DFT results

Cd4TeSeS2 (I-42m, #121) was studied in hybrid DFT (HSE06), where its computed band gap equals 1.56 eV. Within DFT (r2SCAN), W4Co2C (Fd-3m) is found to have a computed band gap of 0.00 eV. Within DFT (r2SCAN), Mg<sub>3</sub>Ga<sub>2</sub>Se<sub>6</sub> (R3) is found to have a computed band gap of 1.83 eV. Within hybrid DFT (HSE06), CaAu<sub>2</sub>S<sub>2</sub> (I4<sub>1</sub>/amd) is found to have a computed band gap of 2.19 eV. Experimentally, Zn2TiO4 (cubic inverse spinel, Fd-3m) has an optical gap of 3.56 eV (direct Tauc plot, phase assigned within multiphase powder, diffuse reflectance Tauc plot). Zn<sub>2</sub>TiO<sub>4</sub> (dizinc titanate) (C2/m) was studied in DFT (r2SCAN), where its computed band gap equals 2.69 eV. Within hybrid DFT (HSE06), Nd<sub>3</sub>BiO<sub>6</sub> (Ia-3) (remark: 4f levels left out) is found to have a computed band gap of 3.52 eV. Within DD-r²SCANH with spin-orbit coupling, TlAsO<sub>2</sub> (Cc) is found to have a computed band gap of 3.75 eV. Within hybrid DFT (HSE06), In2GeTe (I-42d) is found to have a computed band gap of 0.50 eV.